Calculated properties

Calculations on the (0001) surface of hcp Mg in P63/mmc (7.7 Å film) with PBEsol yield an electron work function of 3.89 eV. Measurements on it find a work function of 3.86 eV (hcp, (0001) face).
With MACE-MPA-0 (machine-learned potential), we obtain for Ni3Al4 in C2/m (remark: without LO-TO splitting) a highest optical phonon frequency at Γ of 397 cm-1.
Calculations on Zn substituting for Al (Zn<sub>Al</sub>) (next to 4 P) in orthorhombic In<sub>2</sub>Al<sub>2</sub>P<sub>3</sub>As in Pmm2, #25 (1 in every 8 substituted) with r²SCAN (remark: doubtful) yield a substitution energy E<sub>sub</sub> of 1.48 eV.
Calculations on tetragonal Na<sub>4</sub>MgTe<sub>2</sub>Cl<sub>2</sub> (100) in I4/mmm, #139 (8.8 Å thick) with HSEsol yield a CBM depth below vacuum of 2.90 eV.
Calculations on Mg substituting for Co (Mg<sub>Co</sub>) in rhombohedral Li<sub>2</sub>Co<sub>3</sub>NbO<sub>8</sub> in R-3m, #166 (1 in every 6 substituted) with PBE yield a total spin magnetic moment of the cell of 0.999 μB and a largest local magnetic moment (spin contribution) of 0.216 μB.
Calculations on LiGaO2 in P4/mmm with PBE yield a unit-cell edge length a of 2.999 Å, a cell parameter along the c axis of 3.848 Å, a D<sub>calc</sub> of 5.213 g cm⁻³, an avg. NN distance r<sub>NN</sub> of 1.924 Å and a shortest nearest-neighbor distance of 1.924 Å. As measured, LiGaO2 (orthorhombic, Pna21) has a density of 4.17 g/cm³ (single crystal).
Calculations on Hf4TeSe6S in P3m1 with PBE (remark: doubtful: it includes the strain energy of another functional's geometry) yield a ΔH<sub>f</sub> of -1.29 eV/atom.
With RPBE, we obtain for the (110) surface of Fe4Ni3 in C2/m (7.9 Å film) an electron work function of 4.09 eV.